Calculated properties

compound, symmetry, case, functional, remark, result
single Mg adatom at an A step (with a square microfacet) of Hf(0001), -, -, transition-state theory on PBEsol, the same calculation in r2SCAN+rVV10 missed its lab check on barriers, step-down hop rate per path at 25 °C 45 s⁻¹; step-down hop rate per path at 100 °C 5900 s⁻¹; step-down hop rate per path at 250 °C 1.5e+06 s⁻¹; step-down hop rate per path at 400 °C 3.3e+07 s⁻¹
O interstitial in 2:3:1 (In:Ga:Zn) amorphous In-Ga-Zn oxide, -, "site that relaxes to a peroxide ion in charge state 0, with one O bonded to Ga at 1.90 Å and In at 2.16 Å and the second O to Ga at 1.94 Å and Zn at 2.18 Å, E_F = E_CBM, μ referenced to ½O2", r2SCAN, "a learned potential made the glass; not checked against measurements, and a related check on crystals missed; one site in one model", charged-state formation energy (q = 0) 0.70 eV
gaseous Ru(CO)(CNMe), -, name: carbonyl(methyl isocyanide)ruthenium, binary-encounter-Bethe (BEB) theory on G0W0 levels//ωB97X-D3(BJ), not checked against measurements; a ground state's spin is unsure, Maxwellian electron-impact ionization rate coefficient at T_e = 2 eV 2e-15 m³/s; Maxwellian electron-impact ionization rate coefficient at T_e = 3 eV 9.3e-15 m³/s; Maxwellian electron-impact ionization rate coefficient at T_e = 5 eV 4e-14 m³/s; Maxwellian electron-impact ionization rate coefficient at T_e = 10 eV 1.6e-13 m³/s
"AlEt3 adsorbed on Si(100)-(2×1), with one NH2 and one H on each dimer, and every NH2 on the same side of the row", -, "molecular adsorption, coverage 0.85 nm⁻²", r2SCAN+rVV10, -, surface deformation energy 0.24 eV; adsorbate deformation energy 0.38 eV; interaction energy of adsorbate and substrate frozen in their adsorbed geometries -2.10 eV; non-local van der Waals contribution to the adsorption energy -0.46 eV
Ge (germanium), Fd-3m, "O_Ge at the (111) CTB, defect charge of 0", r2SCAN, not checked against measurements, "E_seg at the site nearest the fault plane, negative for binding -0.044 eV; segregation energy at the lowest-energy site near the fault (negative = bound) -0.084 eV; Δγ per 1% of sites (dilute random solution estimate) -3.3 mJ/m²"
amorphous oxide of Ga and Zn in the atomic ratio 5:1, -, "Ga atom (bonded to 4 O; 3.61 Å from the defect) at an O vacancy (charge +2; the missing O was bonded to 2 Ga and 1 Zn; nearest metals Zn at 2.1 Å, Ga at 2.4 Å, Ga at 2.6 Å, Ga at 2.9 Å and Ga at 3.2 Å)", LAK on r2SCAN geometries, such values missed their lab check; a learned potential made the glass, gallium-71 quadrupolar coupling C_Q 6.6 MHz
"a-Si2N2O (1.7 NH2 nm⁻², 3.4 OH nm⁻², 3.4 NH nm⁻²)", -, "etch step (*N)(*O)2Si(NH2) + HCl(g) → (*N)(*O)2SiCl + NH3(g) (HCl replacing NH2), reacting Si: initial d(Si-O) = 1.63, 1.64 Å, d(Si-N) = 1.71, 1.72 Å, 1.71 Å bond broken, 1.18 nm² supercell", r2SCAN+rVV10, "one patch of a glass that a learned potential made; one site of one small amorphous model; the saddle covers only a later part of the step; the surface is metastable, as it has a lower form", "calculated gap between the highest occupied and lowest unoccupied levels of the thin slab at the TS, including surface states 4.25 eV"
gaseous AlCpMe2, -, name: (cyclopentadienyl)dimethylaluminium, binary-encounter-Bethe (BEB) theory on Hartree-Fock orbitals with an ωB97M-V threshold, this method missed its lab check, peak electron-impact TICS 19.7 Å²
S substituted for one N atom in the top plane of the N-terminated ε-TaN(10-11) surface, -, -, rev-vdW-DF2, this method missed its lab check on pure metals, "substitution energy (S taken from gaseous H2S minus H2, N returned to gaseous NH3 minus 3/2 H2) -1.04 eV; energy of the impurity at this site relative to the same kind of site 4.8 Å deep (negative means more stable here) -3.82 eV"
amorphous SiO2 surface carrying 4.1 × 10¹⁴ OH/cm², -, "band of the antisymmetric C-H stretch of CH2 bonded to two C (mixed with the antisymmetric C-H stretch of CH2 bonded to C and Si; antisymmetric C-H stretch of CH3 bonded to C; one mode per cell) at the reacting site after the step O-H* + O-Si(nPr)Cl2* → (O)2Si(nPr)Cl* + HCl (earlier: Si(nPr)Cl3 binds at O-H and loses Cl as HCl), cell area 1.5 nm²", PBEsol, "not checked against measurements; one small patch, and a learned potential made the glass; the product may have lower forms", infrared intensity per cell for polarization perpendicular to the surface 0.1 km/mol
Ir(CO)* → Ir* + CO* on the Si-terminated IrSi(011) surface (b < a < c setting) with 15.3 Si nm⁻² preadsorbed, -, surface cell area 1.57 nm², harmonic transition-state theory on r2SCAN+rVV10//rev-vdW-DF2, "the same calculation in rev-vdW-DF2 missed its lab check on clean surfaces' barriers; the surface itself rearranges; the layer rearranges into a lower form than its reference; an adsorbed state may be short-lived; the barrier may be far too high, as the path may not begin at the reactant's lowest pose; the layer is metastable; only an estimate, as no saddle converged", log10 of the forward rate constant in s⁻¹ at 200 °C 6.6; log10 of the forward rate constant in s⁻¹ at 300 °C 7.7; log10 of the forward rate constant in s⁻¹ at 400 °C 8.4
rock-salt PbSe, Fm-3m, I on Se's site, HSE06, a further charge may be stable; this method missed its lab check, upper limit of the stable charge-state range 1 e; minimum stable charge q_min 0.00 e
4H-SiC, P63mc, "Re on C's site, 4H polytype, quasi-cubic (k) C site, charge +1, 2 unpaired electrons, Re relaxed off the site, no free-carrier scattering, averaged over directions", PBEsol (partly with r2SCAN force constants) + T-matrix and Boltzmann transport, "the same calculation in r2SCAN missed its lab check on dopants that give free carriers; the defect's scattering is probably a little low; leaves out scattering by the defect's spin or reorientation; from a small supercell, whose images affect the defect strongly", critical defect density n_c for a 10% loss of lattice thermal conductivity (LTC) at 300 K 7.4e+17 cm^-3; critical defect density n_c for a 50% loss of lattice thermal conductivity (LTC) at 300 K 1.8e+19 cm^-3
"loss of one N atom from adsorbed CH2N to the surface, forming CH2* and N*, on Al-terminated NiAl(100)", -, -, rev-vdW-DF2, this method missed its lab check, transition-state energy relative to the adsorbed reactant 1.30 eV
rhombohedral lanthanum aluminium oxide, R-3c, interstitial As, HSE06, -, nearest-neighbor As-O distance (charge state +3) 1.84 Å; nearest-neighbor As-O distance (charge state +1) 2.04 Å; nearest-neighbor As-O distance (charge state -1) 1.79 Å
an O vacancy holding one H in amorphous SnO2, -, "charge -1, with H bonded to Sn at 1.74 Å, Sn at 2.05 Å, and 2.39 Å from the nearest O", r2SCAN, a learned potential made the glass; this method's wavenumbers just missed their lab check, wavenumber of the stiffest harmonic H mode 1765 cm-1; net atomic charge of H from Bader analysis -0.40 e